Simulation summary

B2Hf3Ir5 [P4/mbm, no. 127] (geometry optimized at the r²SCAN level) was studied in PBEsol + Boltzmann transport with a constant mean free path (remark: not checked against measurements), where its transverse Lorentz-force magnetoresistance Δρ/ρ (mean over three axes, B × MFP = 100 T nm) equals 0.89 %, its transverse Lorentz-force magnetoresistance Δρ/ρ (mean over three axes, B × MFP = 1000 T nm) equals 56 %, its orbital Δρ/ρ (B ∥ I, three-axis average, Bℓ = 100 T nm) equals 0.40 % and its orbital Δρ/ρ (B ∥ I, three-axis average, Bℓ = 1000 T nm) equals 14 %.
Ge2Os [C2/m, no. 12] (r2SCAN-relaxed structure, b < c < a) was studied in LAK + Boltzmann transport with a constant mean free path (remark: not checked against measurements; its Fermi surface is small, so slight doping could change this greatly; it has a gap, or nearly one, in some functional, so may be no metal), where its transverse Lorentz-force magnetoresistance Δρ/ρ (mean over three axes, B × MFP = 100 T nm) equals 3.4 %, its transverse Lorentz-force magnetoresistance Δρ/ρ (mean over three axes, B × MFP = 1000 T nm) equals 150 %, its orbital Δρ/ρ (B ∥ I, three-axis average, Bℓ = 100 T nm) equals 0.89 % and its orbital Δρ/ρ (B ∥ I, three-axis average, Bℓ = 1000 T nm) equals 15 %.
Mo3CoB3 [Cmcm] (r2SCAN structure, axes a < b < c) was studied in r²SCAN + SOC + Boltzmann transport with a constant mean free path (remark: not checked against measurements), where its transverse Lorentz-force magnetoresistance Δρ/ρ (mean over three axes, B × MFP = 100 T nm) equals 3.9 %, its transverse Lorentz-force magnetoresistance Δρ/ρ (mean over three axes, B × MFP = 1000 T nm) equals 86 %, its orbital Δρ/ρ (B ∥ I, three-axis average, Bℓ = 100 T nm) equals 1.6 % and its orbital Δρ/ρ (B ∥ I, three-axis average, Bℓ = 1000 T nm) equals 24 %.
RuSb [Pnma] (r2SCAN structure, axes b < a < c) was studied in HSE06 + Boltzmann transport with a constant mean free path (remark: not checked against measurements), where its transverse Lorentz-force magnetoresistance Δρ/ρ (mean over three axes, B × MFP = 100 T nm) equals 0.85 %, its transverse Lorentz-force magnetoresistance Δρ/ρ (mean over three axes, B × MFP = 1000 T nm) equals 28 %, its orbital Δρ/ρ (B ∥ I, three-axis average, Bℓ = 100 T nm) equals 0.41 % and its orbital Δρ/ρ (B ∥ I, three-axis average, Bℓ = 1000 T nm) equals 13 %.
Within LAK + Boltzmann transport with a constant mean free path, ilmenite-type AgBiO3 (geometry optimized at the r²SCAN level) (remark: not checked against measurements; its Fermi surface is small, so slight doping could change this greatly) is found to have a transverse Lorentz-force magnetoresistance Δρ/ρ (mean over three axes, B × MFP = 100 T nm) of 0.99 %, a transverse Lorentz-force magnetoresistance Δρ/ρ (mean over three axes, B × MFP = 1000 T nm) of 48 %, an orbital Δρ/ρ (B ∥ I, three-axis average, Bℓ = 100 T nm) of 0.35 % and an orbital Δρ/ρ (B ∥ I, three-axis average, Bℓ = 1000 T nm) of 9.8 %.
NiAs-type IrSn (geometry optimized at the r²SCAN level) was studied in r²SCAN + Boltzmann transport with a constant mean free path (remark: not checked against measurements), where its transverse Lorentz-force magnetoresistance Δρ/ρ (mean over three axes, B × MFP = 100 T nm) equals 1.1 %, its transverse Lorentz-force magnetoresistance Δρ/ρ (mean over three axes, B × MFP = 1000 T nm) equals 26 %, its orbital Δρ/ρ (B ∥ I, three-axis average, Bℓ = 100 T nm) equals 0.48 % and its orbital Δρ/ρ (B ∥ I, three-axis average, Bℓ = 1000 T nm) equals 10 %.
Within r²SCAN + Boltzmann transport with a constant mean free path, SrHg2 [Imma] (r2SCAN structure, axes a < b < c) (remark: not checked against measurements) is found to have a transverse Lorentz-force magnetoresistance Δρ/ρ (mean over three axes, B × MFP = 100 T nm) of 3.0 %, a transverse Lorentz-force magnetoresistance Δρ/ρ (mean over three axes, B × MFP = 1000 T nm) of 62 %, an orbital Δρ/ρ (B ∥ I, three-axis average, Bℓ = 100 T nm) of 1.3 % and an orbital Δρ/ρ (B ∥ I, three-axis average, Bℓ = 1000 T nm) of 20 %.
Within LAK + Boltzmann transport with a constant mean free path, D0a Ni3Ta (r²SCAN geometry, a < c < b setting) (remark: not checked against measurements) is found to have a transverse Lorentz-force magnetoresistance Δρ/ρ (mean over three axes, B × MFP = 100 T nm) of 0.89 %, a transverse Lorentz-force magnetoresistance Δρ/ρ (mean over three axes, B × MFP = 1000 T nm) of 28 %, an orbital Δρ/ρ (B ∥ I, three-axis average, Bℓ = 100 T nm) of 0.40 % and an orbital Δρ/ρ (B ∥ I, three-axis average, Bℓ = 1000 T nm) of 8.5 %.
GeP3 [R-3m, no. 166] (geometry optimized at the r²SCAN level) was studied in LAK + Boltzmann transport with a constant mean free path (remark: not checked against measurements), where its transverse Lorentz-force magnetoresistance Δρ/ρ (mean over three axes, B × MFP = 100 T nm) equals 0.58 %, its transverse Lorentz-force magnetoresistance Δρ/ρ (mean over three axes, B × MFP = 1000 T nm) equals 21 %, its orbital Δρ/ρ (B ∥ I, three-axis average, Bℓ = 100 T nm) equals 0.33 % and its orbital Δρ/ρ (B ∥ I, three-axis average, Bℓ = 1000 T nm) equals 14 %.
La7Ni16 [I-42m] (r2SCAN structure) was studied in r²SCAN + Boltzmann transport with a constant mean free path (remark: not checked against measurements), where its transverse Lorentz-force magnetoresistance Δρ/ρ (mean over three axes, B × MFP = 100 T nm) equals 4.1 %, its transverse Lorentz-force magnetoresistance Δρ/ρ (mean over three axes, B × MFP = 1000 T nm) equals 100 %, its orbital Δρ/ρ (B ∥ I, three-axis average, Bℓ = 100 T nm) equals 2.1 % and its orbital Δρ/ρ (B ∥ I, three-axis average, Bℓ = 1000 T nm) equals 38 %.
HfCd [P4/nmm] (r2SCAN structure) was studied in r²SCAN + Boltzmann transport with a constant mean free path (remark: not checked against measurements), where its transverse Lorentz-force magnetoresistance Δρ/ρ (mean over three axes, B × MFP = 100 T nm) equals 0.97 %, its transverse Lorentz-force magnetoresistance Δρ/ρ (mean over three axes, B × MFP = 1000 T nm) equals 40 %, its orbital Δρ/ρ (B ∥ I, three-axis average, Bℓ = 100 T nm) equals 0.56 % and its orbital Δρ/ρ (B ∥ I, three-axis average, Bℓ = 1000 T nm) equals 17 %.
Al2NiY [Cmcm, no. 63] (r²SCAN geometry, a < c < b setting) was studied in LAK + Boltzmann transport with a constant mean free path (remark: not checked against measurements), where its transverse Lorentz-force magnetoresistance Δρ/ρ (mean over three axes, B × MFP = 100 T nm) equals 0.79 %, its transverse Lorentz-force magnetoresistance Δρ/ρ (mean over three axes, B × MFP = 1000 T nm) equals 22 %, its orbital Δρ/ρ (B ∥ I, three-axis average, Bℓ = 100 T nm) equals 0.25 % and its orbital Δρ/ρ (B ∥ I, three-axis average, Bℓ = 1000 T nm) equals 6.7 %.
In2Li3 [R-3m, no. 166] (geometry optimized at the r²SCAN level) was studied in r²SCAN + Boltzmann transport with a constant mean free path (remark: not checked against measurements), where its transverse Lorentz-force magnetoresistance Δρ/ρ (mean over three axes, B × MFP = 100 T nm) equals 0.82 %, its transverse Lorentz-force magnetoresistance Δρ/ρ (mean over three axes, B × MFP = 1000 T nm) equals 21 %, its orbital Δρ/ρ (B ∥ I, three-axis average, Bℓ = 100 T nm) equals 0.38 % and its orbital Δρ/ρ (B ∥ I, three-axis average, Bℓ = 1000 T nm) equals 16 %.
Within HSE06 + Boltzmann transport with a constant mean free path, Ga2Ir [Cmcm, no. 63] (r²SCAN geometry, a < c < b setting) (remark: not checked against measurements) is found to have a transverse Lorentz-force magnetoresistance Δρ/ρ (mean over three axes, B × MFP = 100 T nm) of 0.62 %, a transverse Lorentz-force magnetoresistance Δρ/ρ (mean over three axes, B × MFP = 1000 T nm) of 24 %, an orbital Δρ/ρ (B ∥ I, three-axis average, Bℓ = 100 T nm) of 0.26 % and an orbital Δρ/ρ (B ∥ I, three-axis average, Bℓ = 1000 T nm) of 8.1 %.
Within r²SCAN + Boltzmann transport with a constant mean free path, BNb5Si3 [P63/mcm, no. 193] (geometry optimized at the r²SCAN level) (remark: not checked against measurements) is found to have a transverse Lorentz-force magnetoresistance Δρ/ρ (mean over three axes, B × MFP = 100 T nm) of 4.6 %, a transverse Lorentz-force magnetoresistance Δρ/ρ (mean over three axes, B × MFP = 1000 T nm) of 86 %, an orbital Δρ/ρ (B ∥ I, three-axis average, Bℓ = 100 T nm) of 2.4 % and an orbital Δρ/ρ (B ∥ I, three-axis average, Bℓ = 1000 T nm) of 30 %.
Within r²SCAN + SOC + Boltzmann transport with a constant mean free path, Ca2GePt2 [C2/c, no. 15] (r2SCAN-relaxed structure, b < c < a) (remark: not checked against measurements) is found to have a transverse Lorentz-force magnetoresistance Δρ/ρ (mean over three axes, B × MFP = 100 T nm) of 1.7 %, a transverse Lorentz-force magnetoresistance Δρ/ρ (mean over three axes, B × MFP = 1000 T nm) of 56 %, an orbital Δρ/ρ (B ∥ I, three-axis average, Bℓ = 100 T nm) of 1.1 % and an orbital Δρ/ρ (B ∥ I, three-axis average, Bℓ = 1000 T nm) of 34 %.
Within r²SCAN + Boltzmann transport with a constant mean free path, B2OsW2 [Pnnm, no. 58] (r2SCAN-optimized geometry with lattice parameters c < a < b) (remark: not checked against measurements) is found to have a transverse Lorentz-force magnetoresistance Δρ/ρ (mean over three axes, B × MFP = 100 T nm) of 4.0 %, a transverse Lorentz-force magnetoresistance Δρ/ρ (mean over three axes, B × MFP = 1000 T nm) of 74 %, an orbital Δρ/ρ (B ∥ I, three-axis average, Bℓ = 100 T nm) of 2.3 % and an orbital Δρ/ρ (B ∥ I, three-axis average, Bℓ = 1000 T nm) of 31 %.
Nb3Te [Pm-3n] (r2SCAN structure) was studied in PBEsol + Boltzmann transport with a constant mean free path (remark: not checked against measurements), where its transverse Lorentz-force magnetoresistance Δρ/ρ (mean over three axes, B × MFP = 100 T nm) equals 1.8 %, its transverse Lorentz-force magnetoresistance Δρ/ρ (mean over three axes, B × MFP = 1000 T nm) equals 38 %, its orbital Δρ/ρ (B ∥ I, three-axis average, Bℓ = 100 T nm) equals 0.36 % and its orbital Δρ/ρ (B ∥ I, three-axis average, Bℓ = 1000 T nm) equals 4.9 %.
HfRe2 [P63/mmc, no. 194] (geometry optimized at the r²SCAN level) was studied in r²SCAN + SOC + Boltzmann transport with a constant mean free path (remark: not checked against measurements), where its transverse Lorentz-force magnetoresistance Δρ/ρ (mean over three axes, B × MFP = 100 T nm) equals 1.1 %, its transverse Lorentz-force magnetoresistance Δρ/ρ (mean over three axes, B × MFP = 1000 T nm) equals 38 %, its orbital Δρ/ρ (B ∥ I, three-axis average, Bℓ = 100 T nm) equals 0.30 % and its orbital Δρ/ρ (B ∥ I, three-axis average, Bℓ = 1000 T nm) equals 6.8 %.
AgTe3 [Im-3m, no. 229] (geometry optimized at the r²SCAN level) was studied in r²SCAN + SOC + Boltzmann transport with a constant mean free path (remark: not checked against measurements; without dispersion, so weakly bound layers or chains may lie too far apart; the lattice has imaginary phonons at 295 K in one or more functionals), where its transverse Lorentz-force magnetoresistance Δρ/ρ (mean over three axes, B × MFP = 100 T nm) equals 2.5 %, its transverse Lorentz-force magnetoresistance Δρ/ρ (mean over three axes, B × MFP = 1000 T nm) equals 53 %, its orbital Δρ/ρ (B ∥ I, three-axis average, Bℓ = 100 T nm) equals 0.49 % and its orbital Δρ/ρ (B ∥ I, three-axis average, Bℓ = 1000 T nm) equals 6.1 %.
Within LAK + Boltzmann transport with a constant mean free path, AsCuLi2 [P63/mmc, no. 194] (geometry optimized at the r²SCAN level) (remark: not checked against measurements) is found to have a transverse Lorentz-force magnetoresistance Δρ/ρ (mean over three axes, B × MFP = 100 T nm) of 4.2 %, a transverse Lorentz-force magnetoresistance Δρ/ρ (mean over three axes, B × MFP = 1000 T nm) of 88 %, an orbital Δρ/ρ (B ∥ I, three-axis average, Bℓ = 100 T nm) of 0.20 % and an orbital Δρ/ρ (B ∥ I, three-axis average, Bℓ = 1000 T nm) of 3.5 %.
Within PBEsol + Boltzmann transport with a constant mean free path, LaRhSi3 [I4mm] (r2SCAN structure) (remark: not checked against measurements) is found to have a transverse Lorentz-force magnetoresistance Δρ/ρ (mean over three axes, B × MFP = 100 T nm) of 0.95 %, a transverse Lorentz-force magnetoresistance Δρ/ρ (mean over three axes, B × MFP = 1000 T nm) of 33 %, an orbital Δρ/ρ (B ∥ I, three-axis average, Bℓ = 100 T nm) of 0.38 % and an orbital Δρ/ρ (B ∥ I, three-axis average, Bℓ = 1000 T nm) of 12 %.
LaMgSi2 [I41/amd] (r2SCAN structure) was studied in PBEsol + Boltzmann transport with a constant mean free path (remark: not checked against measurements), where its transverse Lorentz-force magnetoresistance Δρ/ρ (mean over three axes, B × MFP = 100 T nm) equals 3.8 %, its transverse Lorentz-force magnetoresistance Δρ/ρ (mean over three axes, B × MFP = 1000 T nm) equals 73 %, its orbital Δρ/ρ (B ∥ I, three-axis average, Bℓ = 100 T nm) equals 1.5 % and its orbital Δρ/ρ (B ∥ I, three-axis average, Bℓ = 1000 T nm) equals 18 %.
Within HSE06 + Boltzmann transport with a constant mean free path, IrSnY [Pnma, no. 62] (DFT-r2SCAN optimised structure, b0 < a0 < c0) (remark: not checked against measurements) is found to have a transverse Lorentz-force magnetoresistance Δρ/ρ (mean over three axes, B × MFP = 100 T nm) of 2.3 %, a transverse Lorentz-force magnetoresistance Δρ/ρ (mean over three axes, B × MFP = 1000 T nm) of 48 %, an orbital Δρ/ρ (B ∥ I, three-axis average, Bℓ = 100 T nm) of 0.99 % and an orbital Δρ/ρ (B ∥ I, three-axis average, Bℓ = 1000 T nm) of 15 %.
Bi2Ge3Te6 [R3m, no. 160] (geometry optimized at the r²SCAN level) was studied in r²SCAN + Boltzmann transport with a constant mean free path (remark: not checked against measurements; without dispersion, so weakly bound layers or chains may lie too far apart; its Fermi surface is small, so slight doping could change this greatly; it has a gap, or nearly one, in some functional, so may be no metal), where its transverse Lorentz-force magnetoresistance Δρ/ρ (mean over three axes, B × MFP = 100 T nm) equals 6.1 %, its transverse Lorentz-force magnetoresistance Δρ/ρ (mean over three axes, B × MFP = 1000 T nm) equals 140 %, its orbital Δρ/ρ (B ∥ I, three-axis average, Bℓ = 100 T nm) equals 2.0 % and its orbital Δρ/ρ (B ∥ I, three-axis average, Bℓ = 1000 T nm) equals 28 %.
Cu2Ge2Y [I4/mmm, no. 139] (geometry optimized at the r²SCAN level) was studied in HSE06 + Boltzmann transport with a constant mean free path (remark: not checked against measurements), where its transverse Lorentz-force magnetoresistance Δρ/ρ (mean over three axes, B × MFP = 100 T nm) equals 0.80 %, its transverse Lorentz-force magnetoresistance Δρ/ρ (mean over three axes, B × MFP = 1000 T nm) equals 23 %, its orbital Δρ/ρ (B ∥ I, three-axis average, Bℓ = 100 T nm) equals 0.50 % and its orbital Δρ/ρ (B ∥ I, three-axis average, Bℓ = 1000 T nm) equals 14 %.
Within r²SCAN + SOC + Boltzmann transport with a constant mean free path, Al9BaNi2 [P6/mmm, no. 191] (geometry optimized at the r²SCAN level) (remark: not checked against measurements) is found to have a transverse Lorentz-force magnetoresistance Δρ/ρ (mean over three axes, B × MFP = 100 T nm) of 2.6 %, a transverse Lorentz-force magnetoresistance Δρ/ρ (mean over three axes, B × MFP = 1000 T nm) of 55 %, an orbital Δρ/ρ (B ∥ I, three-axis average, Bℓ = 100 T nm) of 1.3 % and an orbital Δρ/ρ (B ∥ I, three-axis average, Bℓ = 1000 T nm) of 21 %.
HfCoP [Pnma] (r2SCAN structure, axes b < a < c) was studied in HSE06 + Boltzmann transport with a constant mean free path (remark: not checked against measurements; its Fermi surface is small, so slight doping could change this greatly), where its transverse Lorentz-force magnetoresistance Δρ/ρ (mean over three axes, B × MFP = 100 T nm) equals 5.7 %, its transverse Lorentz-force magnetoresistance Δρ/ρ (mean over three axes, B × MFP = 1000 T nm) equals 210 %, its orbital Δρ/ρ (B ∥ I, three-axis average, Bℓ = 100 T nm) equals 0.90 % and its orbital Δρ/ρ (B ∥ I, three-axis average, Bℓ = 1000 T nm) equals 15 %.
Within r²SCAN + SOC + Boltzmann transport with a constant mean free path, ZrIrSn [P-62m] (r2SCAN structure) (remark: not checked against measurements) is found to have a transverse Lorentz-force magnetoresistance Δρ/ρ (mean over three axes, B × MFP = 100 T nm) of 0.64 %, a transverse Lorentz-force magnetoresistance Δρ/ρ (mean over three axes, B × MFP = 1000 T nm) of 43 %, an orbital Δρ/ρ (B ∥ I, three-axis average, Bℓ = 100 T nm) of 0.15 % and an orbital Δρ/ρ (B ∥ I, three-axis average, Bℓ = 1000 T nm) of 5.7 %.
LiRhSn4 [I4/mcm, no. 140] (geometry optimized at the r²SCAN level) was studied in LAK + Boltzmann transport with a constant mean free path (remark: not checked against measurements), where its transverse Lorentz-force magnetoresistance Δρ/ρ (mean over three axes, B × MFP = 100 T nm) equals 5.1 %, its transverse Lorentz-force magnetoresistance Δρ/ρ (mean over three axes, B × MFP = 1000 T nm) equals 140 %, its orbital Δρ/ρ (B ∥ I, three-axis average, Bℓ = 100 T nm) equals 2.7 % and its orbital Δρ/ρ (B ∥ I, three-axis average, Bℓ = 1000 T nm) equals 29 %.
B2LaRh3 [P6/mmm, no. 191] (geometry optimized at the r²SCAN level) was studied in LAK + Boltzmann transport with a constant mean free path (remark: not checked against measurements), where its transverse Lorentz-force magnetoresistance Δρ/ρ (mean over three axes, B × MFP = 100 T nm) equals 0.81 %, its transverse Lorentz-force magnetoresistance Δρ/ρ (mean over three axes, B × MFP = 1000 T nm) equals 36 %, its orbital Δρ/ρ (B ∥ I, three-axis average, Bℓ = 100 T nm) equals 0.37 % and its orbital Δρ/ρ (B ∥ I, three-axis average, Bℓ = 1000 T nm) equals 11 %.
shandite-type Pd3S2Tl2 (geometry optimized at the r²SCAN level) was studied in PBEsol + Boltzmann transport with a constant mean free path (remark: not checked against measurements), where its transverse Lorentz-force magnetoresistance Δρ/ρ (mean over three axes, B × MFP = 100 T nm) equals 3.0 %, its transverse Lorentz-force magnetoresistance Δρ/ρ (mean over three axes, B × MFP = 1000 T nm) equals 90 %, its orbital Δρ/ρ (B ∥ I, three-axis average, Bℓ = 100 T nm) equals 1.8 % and its orbital Δρ/ρ (B ∥ I, three-axis average, Bℓ = 1000 T nm) equals 45 %.